Calculated properties

When an O atom (bonded to 2 In and 1 Ga; 2.83 Å from the defect) at an O vacancy holding two H (charge +2; as one H on metal and a hydroxyl; the missing O was bonded to 3 In and 1 Ga; nearest metals In at 2.0 Å, In at 2.2 Å, Ga at 2.4 Å, In at 2.8 Å and In at 3.8 Å) in a-InGaO (In:Ga = 1:1) is calculated with r2SCAN (remark: not checked against measurements; a learned potential made the glass; without the cell's charged background, about 0.2 eV higher per unit of positive charge; with the core hole its sign may differ), the O 1s binding energy shift in the initial-state approximation, relative to the O mean in the pristine film is 0.35 eV and the O 1s binding energy shift in the initial-state approximation, relative to the same atom without the defect is 0.21 eV.
When S on C's site next to interstitial N in 4H-SiC (P63mc) (4H polytype, charge -1, on the C site with 4 Si at 1.88 to 1.90 Å, atom: N with 4 Si at 1.76 to 1.82 Å, part of the defect) is calculated with r2SCAN ΔSCF (remark: such values missed their lab check), the N 1s core-level binding energy shift relative to substitutional N on the C site in charge state +1 is -4.96 eV, the N 1s initial-state CLS vs. N_C (q = +1) is -5.20 eV and the final-state relaxation contribution to the N 1s BE shift (reference: N on the C sublattice at charge +1) is 0.24 eV.
We ran rev-vdW-DF2 on an ordered monolayer of the thiol C18H38S (R-SH → RS* + ½ H2, R = octadecyl) on clean Ru(0001) single-crystal surface (4.54 molecules per nm², 2 per cell) and found that its number of gauche defects in the tails is 0 per cell, its average number of bonds to the surface is 3 per molecule and its average adsorbate–substrate bond length d(S–Ru) is 2.45 Å.
We ran r2SCAN+rVV10 on the etch step *Ga + *AsH2 + HF(g) → *Ga-F + AsH3(g) (HF turning AsH2 into AsH3; once the site has reacted with 2 HF) on bare GaAs(110) (1.35 nm² cell) (remark: its k-points omit Γ, so the gap may be too wide) and found that its calculated band gap of the thin slab before the reaction step, including surface states is 1.72 eV, its calculated gap between the highest occupied and lowest unoccupied levels of the thin slab at the TS, including surface states is 1.75 eV and its calculated gap between the highest occupied and lowest unoccupied levels of the thin slab, surface states included, after the step and loss of any gaseous product is 1.71 eV.
When lone Pt atom on a substrate-free pristine 1T-HfSe<sub>2</sub> single layer is calculated with RPBE on r2SCAN+rVV10 geometries (remark: not checked against measurements), the through-sheet diffusion barrier from the deepest site is 1.49 eV.
When the reactant complex of the gas-phase protolysis Sn(OH)3Cl + H2O → Sn(OH)4 + HCl (singlet) is calculated with ωB97X-D3(BJ), the r_H–Cl (bond formed during the reaction) is 3.82 Å and the MBO(H–Cl) for the bond formed during the reaction is 0.00.
When the (11-27) surface of Ti (P63/mmc) (unreconstructed, vicinal to (0001)) is calculated with PBEsol (remark: not checked against measurements), the work function φ is 3.6 eV. Experiment gives Ti (hcp, P63/mmc) a work function of 4.33 eV.
When Ga2O3 (R-3c) (corundum-type structure, in tension along [10-10], other stresses relaxed) is calculated with r2SCAN, the volume strain ε<sub>V</sub> in tension at ε = 12.5% is 5.7 %.
When the point defect Ag<sub>Mo</sub> in AlMo<sub>3</sub> (Pm-3n) is calculated with r2SCAN, the q<sub>Bader</sub>(Ag) is -0.86 e, the local magnetic moment on Ag is 0 μ_B, the V<sub>rel</sub> is 3.4 Å^3, the closest Ag-Mo contact is 2.60 Å and the closest Ag-Al contact is 2.74 Å.
When the point defect Co<sub>Al</sub> in AuAl<sub>2</sub> (gold dialuminide) (Fm-3m) is calculated with optB86b-vdW on r2SCAN geometries (remark: not checked against measurements), the solution energy of Co relative to bulk Co and bulk Al is 1.72 eV.
We ran HSE06 on substitutional silicon (Si_Hf) near the interface in an amorphous HfO<sub>2</sub>-on-In<sub>3</sub>GaZn<sub>2</sub>O<sub>8</sub> stack, both layers amorphous (0.2 Å into the amorphous In3GaZn2O8 from interface 1, at a site bonded to 6 O, Fermi level at the VBM of amorphous In3GaZn2O8, against Si and hcp Hf) (remark: one site in one model; not converged with the cell's size; a hybrid's energy for a metal is a doubtful reference; not checked against measurements) and found that its formation energy (q = +2) is 0.68 eV.
When an O atom (bonded to 2 Ga and 1 Zn; 3.49 Å from the defect) at interstitial H (charge -1; as H on metal; nearest metals Zn at 1.6 Å, Zn at 1.7 Å, Ga at 2.8 Å, Ga at 3.3 Å and Zn at 3.4 Å) in a-GaZnO (Ga:Zn = 1:1) is calculated with HSE06 on r2SCAN geometries (remark: such values missed their lab check; a learned potential made the glass; usually not the lowest form at this charge; includes a lasting rearrangement of the glass), the C_Q (e²qQ/h) of ¹⁷O is 4.83 MHz.
When a PKA on the As sublattice of AlAs (aluminium arsenide) (F-43m) (bonded to 4 Al, 144-atom cell at 0 K, kicked along [-0.2 -1 -0.57], 29° from pointing at a bonded neighbour, on a line that passes 1.2 Å from the Al atom 2.1 Å ahead, one trajectory after a recoil of 29.7 eV) is calculated with RPBE on r2SCAN geometries (remark: not checked against measurements), the E<sub>stored</sub> (relaxed defect configuration) is 9.97 eV.
We ran r2SCAN on HSE06 geometries on the point defect Cr<sub>Ti</sub> in rutile titanium(IV) oxide (charge +1, spin 1/2, about C1 symmetry, nucleus: O with 1 Cr at 1.91 Å and 2 Ti at 1.96 to 1.99 Å, 1.91 Å from the atom with the most spin) (remark: in a test radical the isotropic part was over 25% off the all-electron value) and found that its ¹⁷O hyperfine coupling (A<sub>xx</sub> + A<sub>yy</sub> + A<sub>zz</sub>)/3 is 1.52 MHz and its anisotropic part b of the ¹⁷O hyperfine interaction (A∥ = a<sub>iso</sub> + 2b) is -5.10 MHz.
When an ordered monolayer of the amine C18H39N (R-NH2 → RNH2*, R = octadecyl) on bare CoSi2(111), ending in a Si-Co-Si trilayer (5.47 molecules per nm², 2 per cell) is calculated with rev-vdW-DF2 (remark: this kind of calculation missed its lab check; such changes were mostly too negative; not every molecule is bonded to the surface), the WF shift vs. uncoated substrate is -2.94 eV.
When the etch step (*O)Si(CH3)3 + HF(g) + HF(g) → (*O)SiF(CH3)2 + CH4(g) + HF(g) (HF replacing CH3, with a second HF as the proton's relay) on α-cristobalite SiO2(101) with 2.4 OSiMe3 and 2.4 OH per nm² (1.63 nm² cell) is calculated with ωB97M-V//r2SCAN+rVV10 with a CCSD(T) cluster correction (remark: not checked against measurements; a better way to the gas may need less), the co-desorption energy of the two gaseous products is 0.46 eV.
When interstitial Zr inside the layer in free-standing monolayer ZrNCl (β) is calculated with dielectric-dependent range-separated hybrid r2SCAN (remark: the same atoms are lower as another defect; a charge is only barely stable; such values missed their lab check), the donor level (0/+) above E<sub>v</sub> is 2.47 eV, the donor level (0/+) below E<sub>c</sub> is 1.42 eV and the CTL (+1/0) w.r.t. vacuum is -5.50 eV.
We ran HISS on the N<sub>O</sub>–Si<sub>Ga</sub> complex in InGaZnO<sub>4</sub> (indium gallium zinc oxide) (P2/m) (with its cations ordered, on the O site with 2 Ga + 2 Zn neighbours at a mean 2.03 Å, net spin 1 μB at charge +1 and 0 μB at charge 0) (remark: such values missed their lab check) and found that its vertical emission energy for radiative electron capture at charge state +1 is 0.52 eV, its optical ionization energy (vertical) for electron detrapping from charge 0 is 3.23 eV, its vertical transition energy for radiative hole capture, initial charge state 0 is 0.82 eV and its vertical hole photoionization energy of the defect in charge state +1 is 3.52 eV.
When W on Hf's site next to a vacancy of Hf in HfZrO4 (Pc) (polar orthorhombic phase, Hf and Zr in alternate (001) planes, charge -1, spin 1/2, about C1 symmetry, nucleus: O with 2 Zr at 2.15 to 2.28 Å, 2 Hf at 2.17 to 2.25 Å and 1 O at 2.23 Å, 2.23 Å from the atom with the most spin) is calculated with HSE06 (remark: this charge is never the stable one), the smallest-magnitude principal value of the ¹⁷O hyperfine tensor is -21.1 MHz, the intermediate-magnitude principal value of the ¹⁷O hyperfine tensor is -21.3 MHz, the largest-magnitude principal value of the ¹⁷O hyperfine tensor is -98.3 MHz and the core-polarization contribution to the ¹⁷O isotropic hyperfine coupling constant is 21.5 MHz.
We ran r2SCAN + T-matrix on the point defect Au<sub>Al</sub> in AlN (aluminium nitride) (charge +1, 3 unpaired electrons) (remark: not checked against measurements; the defect's scattering is probably a little low; a charged defect's resonance can depend on the cell's size; leaves out scattering by the defect's spin or reorientation) and found that its lowest phonon scattering resonance frequency (sharp or broad) from phase-shift analysis is 2.4 THz.
When the Mg<sub>Ti</sub>–Nb<sub>Ti</sub> complex in tetragonal strontium titanium trioxide (charge -1, atom: Mg with 6 O at 2.01 to 2.03 Å, part of the defect) is calculated with r2SCAN, the Mg Bader charge q (ground state) is 1.67 e.
When Zn2SnO4 (P4122) with Si on 12.5% of the Zn sites (3.1×10²¹ cm⁻³) (periodic array of neutral dopants, site beside 4 O, at the undoped r2SCAN lattice, site symmetry 1, no spin-orbit coupling) is calculated with HSE06 on r2SCAN geometries (remark: not checked against measurements), the calculated intrinsic band gap of the host material is 3.228 eV.
We ran r2SCAN with a full core hole on an O atom (neighbours Zn at 1.93 Å (which has 4 O), Zn at 1.97 Å (4 O), Zn at 1.97 Å (4 O), In at 2.20 Å (5 O); 2.74 Å from the defect) at an O vacancy (charge 0; the missing O was bonded to 2 In and 2 Zn; nearest metals Zn at 1.7 Å, In at 2.1 Å, In at 2.1 Å, Zn at 2.7 Å and Zn at 3.3 Å) in a-InZnO (In:Zn = 1:2) (remark: such values missed their lab check; a learned potential made the glass; it may ionize in a larger cell) and found that its oxygen K-edge absorption threshold shift ΔE relative to the same atom in the absence of the defect is -0.47 eV and its change in oxygen K-edge X-ray absorption centroid energy from that of the same atom without the defect is -0.18 eV.
We ran HSE06 on the point defect F<sub>i</sub> in Bi<sub>3</sub>SbTe<sub>6</sub> (R-3m) (an ordered alloy, with the pure elements as reservoirs) (remark: a lower state may be missing; not checked against measurements) and found that its defect formation energy E^f for a mid-gap Fermi level is -2.07 eV, its equilibrium charge state for a mid-gap Fermi level is -1 e, its E<sub>form</sub> at the VBM (q = +1) is -2.01 eV and its E<sub>form</sub> at the VBM (q = -1) is -1.71 eV.